r2SCAN+rVV10 predicts that octafluorocyclobutane adsorbed on α-quartz SiO2(0001) with 9.7 geminal silanols per nm² (coverage 0.70 per nm², intact) has a surface deformation energy of 0.00 eV, an energy cost of distorting the adsorbate from its free geometry to its adsorbed geometry of 0.00 eV, an E_int between the deformed adsorbate and surface of -0.37 eV and a change in nonlocal dispersion energy on adsorption of -0.26 eV.
r2SCAN+rVV10 gives imidazole adsorbed on Si(100)-(2×1), with one H on each dimer atom (molecularly adsorbed at 0.85 per nm²) a surface deformation energy of 0.01 eV, an energy cost of distorting the adsorbate from its free geometry to its adsorbed geometry of 0.00 eV, an E_int between the deformed adsorbate and surface of -0.31 eV and a change in nonlocal dispersion energy on adsorption of -0.19 eV.